DFT results

## NbW2MoSi8 (Cmmm)
PBE results
remark: doubtful: it includes the strain energy of another functional's geometry
formation energy per atom: -0.4 eV per atom

## HfZr3Nb2N6 (P-6m2)
r2SCAN results
formation energy per atom: -1.7 eV per atom

## orthorhombic S2 Se2 Te1 Zn5 (Imm2, #44)
r2SCAN+D3(BJ) results
remark: doubtful: it includes the strain energy of another functional's geometry
formation energy per atom: -0.8 eV per atom

## Sn3GeS5Se3 (P1)
PBEsol results
formation energy per atom: -0.3 eV per atom

## wollastonite (monocalcium silicate) (P-1, #2)
LDA results
remark: doubtful: it includes the strain energy of another functional's geometry
formation energy per atom: -3.4 eV per atom
lab value: formation enthalpy -1630 kJ/mol (wollastonite, 298 K, derived from reaction equilibria, phase equilibrium experiments)

## monoclinic Cd3 Os4 Si3 (C2/m, #12)
PBEsol results
formation energy per atom: 0.1 eV per atom

## orthorhombic Co1 P1 W1 (Pnma, #62)
PBE results
formation energy per atom: -0.5 eV per atom

## monoclinic Ge1 Se2 Sn1 (P2_1/m, #11)
PET-OMAD-S (machine-learned potential) results
remark: doubtful: it includes the strain energy of another functional's geometry
formation energy per atom: -0.3 eV per atom

## monoclinic Cd1 Mg1 O3 Zn1 (Cm, #8)
r2SCAN results
remark: doubtful: it includes the strain energy of another functional's geometry
formation energy per atom: -1.9 eV per atom

## tetragonal La6 Pb1 Sn1 (P4/mmm, #123)
PET-MAD-S 1.6 (machine-learned potential) results
formation energy per atom: -0.5 eV per atom

## monoclinic Ge2 Hf3 N8 Si1 (C2/m, #12)
LDA results
remark: doubtful: it includes the strain energy of another functional's geometry
formation energy per atom: -1.3 eV per atom

## monoclinic S3 Se1 Sn2 (Pm, #6)
LDA results
remark: doubtful: it includes the strain energy of another functional's geometry
formation energy per atom: -0.5 eV per atom

## cubic Cs2 H6 K1 Sc1 (Fm-3m, #225)
MACE-MPA-0 (machine-learned potential) results
formation energy per atom: -0.4 eV per atom

## chalcopyrite CGSe
PET-OMat-S (machine-learned potential) results
formation energy per atom: -0.5 eV per atom
lab value: formation enthalpy -316.6 kJ/mol

## B4N3P (Cm)
LAK results
remark: doubtful: it includes the strain energy of another functional's geometry
formation energy per atom: -0.6 eV per atom

## 1T-PtSSe, two-dimensional structure, 1 layer
PET-OMAD-S (machine-learned potential) results
remark: doubtful: it includes the strain energy of another functional's geometry
formation energy per atom: -0.4 eV per atom